Simulation summary

Task: estimate the r2SCAN+rVV10 result for Cd7InNa12 (R-3, rhombohedral).
Answer: formation energy -0.05 eV per atom

Q: What does r²SCAN give for Cu4Ga8HTb4 (P2, monoclinic) (spin polarisation off)?
A: The density is 8.43 g/cm³ and the states at Fermi level is 0.308 per eV per atom.

Task: estimate the HSE result for GeMg2O4 (Fd-3m, cubic).
Answer: calculated band gap 5.28 eV
When GeMg2O4 (spinel, Fd-3m) is measured, the optical gap is 5.1 eV (film, spectroscopic ellipsometry).

Q: What does r²SCAN give for AlCaF6Na (P-31c, trigonal)?
A: The formation energy is -3.81 eV per atom.

Q: What does r²SCAN give for chalcopyrite-ordered GaSb0.5As0.5?
A: The density is 5.44 g/cm³, the energy above competing phases is 17 meV/atom and the cohesive energy is 3.10 eV/atom.

Task: estimate the r²SCAN result for ZnAl2GeN4 (Pc).
Answer: formation energy -0.98 eV per atom

Q: What does r2SCAN+rVV10 give for the (110) face of AsLiMg (F-43m, cubic)?
A: The surface energy is 0.85 J/m².

Q: What does r2SCAN+rVV10, against HSE06's band edges give for the Al_{i} defect in SSiTe (P21/c, monoclinic)?
A: The defect's donor level, below the conduction-band bottom is 1.19 eV, the defect's acceptor level, above the valence-band top is 1.48 eV and the defect's deepest level, from the nearer band edge is 1.19 eV.

Task: estimate the r2SCAN+rVV10 result for the (010) face of ordered Mg0.25Cd0.75Se (Pmn21, orthorhombic).
Answer: surface energy 0.45 J/m²

Task: estimate the r²SCAN result for tetragonal CoLa2O4 (I4/mmm, tetragonal).
Answer: elongation of the equilibrium shape 1.32, flatness of the equilibrium shape 1, mean surface energy of the equilibrium shape 0.96 J/m², formation energy of a 5 nm particle -2.831 eV per atom and share of the equilibrium shape on {001} 0.3 %

Q: What does r2SCAN+rVV10 give for Ge3Te4 (P212121)?
A: The density is 5.63 g/cm³, the energy above competing phases is 72 meV/atom and the cohesive energy is 3.16 eV/atom.

Q: What does r2SCAN+rVV10 give for low-temperature orthorhombic CuLa2O4?
A: The shear modulus is 67 GPa and the Young's modulus is 174 GPa.
As measured, it has a shear modulus of 63 GPa (ceramic, corrected to zero porosity) and a Young's modulus of 152 GPa (ceramic, corrected to zero porosity).

Q: What does r²SCAN give for SnZr (Fm-3m, cubic)?
A: The volume is 24.9 Å³ per atom.

Task: estimate the r2SCAN+U result for Cu4Mo5O17 (P-1, triclinic).
Answer: bulk modulus 86 GPa

Task: estimate the r²SCAN result for O4ScTa (I41md, tetragonal).
Answer: magnetic moment 0.00 μB per atom

Q: What does r2SCAN+D4 give for 1T-IrTe2?
A: The shear modulus is 26 GPa and the Young's modulus is 69 GPa.

Task: estimate the r2SCAN+rVV10, averaged at 300 K result for BeO (P42/mnm).
Answer: mean hole mass 1.69 mₑ

Task: estimate the optB86b-vdW result for Li2CuAs (P63/mmc).
Answer: volume 14.8 Å³ per atom

Task: estimate the r²SCAN result for the (111) face of As2K3Te4 (C2/c, monoclinic).
Answer: ionization energy 4.40 eV

Q: What does r²SCAN give for BrErO3Ti (C2/m, monoclinic)?
A: The bulk modulus is 94 GPa.

Q: What does r²SCAN give for the V_{Zn}⁰ defect in Na2S2Zn (Ibam, orthorhombic)?
A: The change of the net moment by a vacancy is 0.00 μB.

Task: estimate the r²SCAN result for the (321) face of Mo4Si3Ta (I4/mcm, tetragonal).
Answer: surface energy 2.49 J/m²

Q: What does r2SCAN+U give for the V_{Mn}⁰ defect in rhodonite (MnO3Si) (Mn-rich limit)?
A: The formation energy is 4.33 eV.

Task: estimate the r²SCAN result for AlCdSbTe (R3m, rhombohedral).
Answer: formation energy -0.40 eV per atom

Q: What does r²SCAN give for a dilute Pb solute in rock-salt HfN (Fm-3m)?
A: The heat of solution of Pb on N's site is 8.97 eV, the heat of solution of Pb on N's site at saturation is 8.97 eV and the change of volume by one atom of Pb on N's site is 25.6 Å³.

Task: estimate the r²SCAN result for the (01-12) face of Al2Co15Pr2 (R-3m, rhombohedral).
Answer: work function 3.65 eV

Task: estimate the the study of a defect (r2SCAN, against HSE06's band edges) result for Au on Zn's site in ZnH2C4O4 (C2/c).
Answer: defect's formation energy in mid-gap, under the growth that favours it 3.24 eV

Task: estimate the r²SCAN result for the (001) face of Sc2Ti (I4/mmm, tetragonal).
Answer: surface energy 1.06 J/m²

Task: estimate the r²SCAN result for WMo (Cmmm).
Answer: bulk modulus 297 GPa

Q: What does r2SCAN+rVV10 give for F6TlU (Fm-3m, cubic) (remark: the magnetic order is undecided)?
A: The magnetic moment is 0.12 μB per atom.

Q: What does r2SCAN+rVV10, for its lowest face give for O3-type CrNaO2?
A: The surface energy is 1.25 J/m² and the ionisation energy of the face is 3.57 eV.

Task: estimate the r²SCAN result for S2Sc4Si (Cmcm, orthorhombic).
Answer: bulk modulus 95 GPa